formula	symmetry	system	method	remark	result
MgSiAsP	I212121	Tm on Mg's site	HSE	4f levels left out	(+1/0) charge transition level above the VBM 1.85 eV; (+1/0) charge transition level below the CBM 0.04 eV
chalcopyrite copper gallium telluride	I-42d, tetragonal	interstitial Ga, in the growth limit that most favours this defect	r2SCAN+rVV10 with HSE06 band edges	-	formation energy at the VBM for charge state +1 1.45 eV; formation energy at the VBM for charge state 0 2.68 eV; formation energy at the VBM for charge state -1 4.06 eV; formation energy at the VBM for charge state -2 5.75 eV; formation energy at the VBM for charge state -3 7.48 eV
GaMg<sub>2</sub>N<sub>4</sub>P (0 1 0) surface	Pmn2<sub>1</sub>, orthorhombic	outermost layer 2 Mg, subsurface 2 N	r²SCAN	-	surface relaxation Δz of the outer Mg atoms (relative to the slab center, outward positive) -0.18 Å
CuGe<sub>4</sub>La<sub>2</sub>Ni	Amm2, orthorhombic	-	r²SCAN	-	average volume per atom 20 Å³ per atom
La7Mo7O30	R-3	(10-10) surface, ending in 2 O (out of 5 O) over 2 O (out of 3 O), La (out of LaO), LaO, Mo, Mo (out of MoO), O, O (out of MoO), O (out of LaO), O, O (out of 3 O), 2 O, 3 O (out of 5 O) and LaMo	r2SCAN+U	-	specific surface energy 0.5 J m-2
diopside (CaMgSi2O6)	C2/c	(110) surface, ending in O (out of SiO2) over SiO (out of SiO2) and O, from the bulk band edges	r²SCAN	-	ionization potential (IP) 8.6 eV
C<sub>28</sub>H<sub>16</sub>Cu<sub>2</sub>FeN<sub>12</sub>	P-1, triclinic	Si-on-N substitution, site multiplicity 2, Wyckoff letter i, coordinates 0.12, 0.09, 0.86	r2SCAN+rVV10 with HSE06 band edges	-	number of unpaired electrons per defect of charge 0 1; number of unpaired electrons per defect of charge -1 0.00
monoclinic HfO2	P21/c	In on Hf's site next to Sc on Hf's site	HSE	the host may rearrange around In_Hf–Sc_Hf(+1); the host may rearrange around In_Hf(+1); the host may rearrange around Sc_Hf(+1)	binding energy (energy released on pairing) for Fermi level at the host's own trapped hole's level 0.06 eV
F<sub>8</sub>Ge<sub>3</sub> (1 0 -2) surface	P2<sub>1</sub>/c, monoclinic	outermost layer GeF, subsurface F	r2SCAN+rVV10	-	surface relaxation Δz of the outer F atoms (relative to the slab center, outward positive) -0.02 Å; surface relaxation Δz of the outer Ge atoms (relative to the slab center, outward positive) -0.05 Å
CsRb2CdH5	I4/mcm	Ba on Rb's site	r2SCAN with HSE06 band edges	further charges may be stable	number of unpaired electrons per defect of charge +1 0.00; number of unpaired electrons per defect of charge 0 1
brownmillerite Ca<sub>2</sub>GaMnO<sub>5</sub> (1 1 0) surface	Ima2, orthorhombic	outermost layer Mn, subsurface CaO	r²SCAN	-	workfunction 3.0 eV
Ba<sub>3</sub>Ga<sub>2</sub>N<sub>4</sub> (1 1 1) surface	Pnna, orthorhombic	outermost layer Ga, subsurface Ba	r²SCAN	-	specific surface energy 0.7 J m-2